DFT results

We ran PBEsol on rhombohedral lanthanum gallium oxide in R-3c (-1.5% isotropic strain within the (0001) plane) and found that its energy relative to the unstrained cell is 6.537 meV/atom and its mean in-plane stress, positive in tension is -5.790 GPa.
When a freestanding sheet of In3GaTe4 (both in-plane lattice constants changed by +1.5%) is calculated with PET-OMAD-S+D3(BJ) (machine-learned potential), the energy relative to the unstrained cell is 3.018 meV/atom and the mean in-plane stress, positive in tension is 0.822 N/m.
When Na3Pb2 in C2/m (+1.5% [001]/[010] shear strain) is calculated with LDA, the energy relative to the unstrained cell is 0.244 meV/atom and the shear stress is 0.176 GPa.
When rhombohedral tetraaluminium tricarbide in R-3m (+1.5% isotropic strain within the (0001) plane) is calculated with CHGNet 0.3.0 (machine-learned potential), the energy relative to the unstrained cell is 5.193 meV/atom and the mean in-plane stress, positive in tension is 4.402 GPa.